We ran DFT-PBEsol on Mg2ZnCd3SeSTe4 (Cm) and found that its hole mass (harmonic mean over directions) is 0.244 m_e and its energy of mixing from Mg3Cd3SeSTe4 and Zn3Cd3SeSTe4 in the Cm structure is -1.890 meV/atom. When PdPtCo$_2$Ge$_2$ (P4mm) is calculated with PBEsol+DMFT, the largest lasting moment of a d shell in the paramagnet is 0.469 μB and the largest instantaneous moment of a d shell is 1.448 μB. When NbWMo (I4mm) is calculated with DFT (r2SCAN), the calculated band gap is 0.00 eV. We ran DFT-PBEsol on the (11$\bar{2}$0) facet of Ba$_2$ZnAl (R3m) (film 4.5 angstroms in thickness) and found that its work function is 2.58 eV. When aluminum substituting for silicon in Co$_3$Si (P6$_3$/mmc) (on 1 of 6 sublattice sites) is calculated with r2SCAN+rVV10 (remark: doubtful: the cells may be in different spin or electronic states, so their differences needn't come from the stated change), the substitution energy is -1.35 eV. When scandium substituting for hafnium (site 2 of 2) in Hf$_3$Pd$_4$Bi$_2$Sb$_2$ (Fmm2) (on 1 of 9 sublattice sites) is calculated with DFT-PBEsol, the substitution energy is -0.61 eV. When the (001) facet of Pt$_3$Si (Pnma) (film 11.0 angstroms in thickness) is calculated with hybrid DFT (HSE06), the calculated band gap is 0.00 eV. When Ca$_6$Pt$_5$Au (Immm) is calculated with DFT-PBEsol, the lowest optical phonon at the zone centre (negative if imaginary) is 22.74 cm⁻¹. We ran r2SCAN+D3(BJ) on bismuth substituting for molybdenum in W$_2$TiMoS$_8$ (P3m1) (on 1 of 4 sublattice sites) and found that its density of states within about 0.4 eV of the Fermi level is 0.229 states/eV per atom. We ran r2SCAN-L on Hg substituting for Al (site 2 of 3) in Al3B5P5As3 (P3m1) (1 in 9) and found that its calculated gap between filled and empty levels is 0.000 eV. We ran DFT (LDA) on tin substituting for gallium (next to 3 N) in GaAlNAs (Cm) (on 1 of 9 sublattice sites) (remark: doubtful: it includes the strain energy of another functional's geometry) and found that its substitution energy is 1.30 eV. We ran evGW0@r2SCAN on CuGaBr$_4$ (C2) and found that its median energy of the optical transitions is 9.469 eV. We ran DFT-PBEsol on the (311) facet of L12 PdCu$_3$ (film 4.4 angstroms in thickness) and found that its work function is 4.82 eV. When the (100) surface of Hf2Zn (I4/mmm) (9.6 Å film) is calculated with r2SCAN+SOC, the calculated band gap is 0.00 eV. We ran DFT (r2SCAN) on a neutral zirconium monovacancy in ZrAgZnSn (Pmmm) (32 atoms/cell) and found that its density of states within about 0.4 eV of the Fermi level is 0.408 states/eV per atom. When indium substituting for magnesium in antiperovskite MgCo$_3$C (with 12.5% indium) is calculated with DFT (LDA), the density of states within about 0.4 eV of the Fermi level is 0.940 states/eV per atom, the spin polarisation near the Fermi level is -17.96 %, the net spin moment of the cell is 5.229 μB and the largest spin moment on one atom is 0.246 μB. We ran hybrid DFT (HSE06) on SrLa$_5$In$_6$ (Immm) and found that its calculated band gap is 0.00 eV. When Pd$_3$AsSe (C2/m) is calculated with DFT-PBEsol, the volume is 17.4 Å³/atom. When the (010) facet of Y$_2$CuAl$_3$ (Cm) (film 8.9 angstroms in thickness) is calculated with DFT-PBEsol, the work function is 3.91 eV. We ran v2-sregTM on the (001) facet of BaPd$_4$B (Pnma) (film 11.9 angstroms in thickness) and found that its calculated band gap is 0.00 eV. We ran TM on Mn$_3$CrAl$_4$B$_4$ (Cm) (remark: doubtful: it includes the strain energy of another functional's geometry) and found that its formation energy is -0.38 eV/atom. We ran SevenNet-0 (machine-learned potential) on TiMoSn (I4/mmm) and found that its bulk modulus is 120 GPa. When the (110) facet of Hf$_4$ZrCo$_5$ (P4/mmm) (film 8.8 angstroms in thickness) is calculated with hybrid DFT (HSE06) (remark: doubtful: it includes the strain energy of another functional's geometry), the surface energy is 2.33 J/m2. When Ti substituting for Nb in LiNbTe2 (P63/mmc) (1 in 8) is calculated with DFT (r2SCAN), the substitution energy is -0.50 eV. When the (001) surface of Sr3Pd2As3 (Cmcm) (7.9 Å film) is calculated with DFT-PBEsol, the density of states within about 0.2 eV of the Fermi level is 0.845 states/eV per atom. We ran DFT-PBEsol on sodium substituting for titanium in Ti$_2$Rh (I4/mmm) (on 1 of 18 sublattice sites) and found that its density of states within about 0.4 eV of the Fermi level is 0.822 states/eV per atom. We ran DFT (r2SCAN) on the (110) facet of Mg$_5$ZnGa$_4$ (P4/mmm) (film 4.7 angstroms in thickness) and found that its work function is 3.96 eV. We ran DFT (r2SCAN) on the (100) facet of α-WP$_2$ (film 11.1 angstroms in thickness) and found that its mean distance to the nearest neighbour is 2.411 Å, its distance between the film's outermost nuclei is 9.473 Å and its shortest distance between two atoms is 2.242 Å. We ran HISS on B2 CaCd and found that its density of states within about 0.4 eV of the Fermi level is 0.558 states/eV per atom. We ran r2SCAN+SOC on a neutral nitrogen interstitial defect in Mg$_{14}$GaSn (P$\bar{6}$m2) (32 atoms/cell) and found that its density of states within about 0.4 eV of the Fermi level is 0.375 states/eV per atom. When Co$_{11}$PbSi$_4$ (Pm$\bar{3}$m) is calculated with DFT-PBEsol, the density of states within about 0.4 eV of the Fermi level is 1.156 states/eV per atom, the spin polarisation near the Fermi level is -56.42 %, the largest spin moment on one atom is 1.433 μB, the magnetocrystalline anisotropy (positive for an easy axis) is 0.000 meV/atom, the magnetocrystalline anisotropy per volume (positive for an easy axis) is 0.000 MJ/m³ and the orbital moment of the most magnetic element is 0.066 μB. When silver substituting for platinum (next to 4 Co, 4 Ni and 4 Pt) in CoPt$_2$Ni$_2$ (I4mm) (on 1 of 10 sublattice sites) is calculated with DFT (r2SCAN), the lattice constant a is 2.692 Å, the lattice constant c is 17.64 Å, the mean distance from the doped site to its 12 nearest neighbours is 2.692 Å and the change in volume per atom is 0.684 %.